Simulation summary

compound & symmetry & case & theory & result \\
\hline
Au4 Cs2 K1 Rb1 Se4 & Imm2 & under uniaxial strain of +2% in the [100] direction & TASK & calculated min. direct gap 3.360 eV \\
Ag2 Ba1 P2 Sr1 & P$\bar{3}$m1 & - & PET-OMAD-S (machine-learned potential) & bulk elastic modulus 56 GPa \\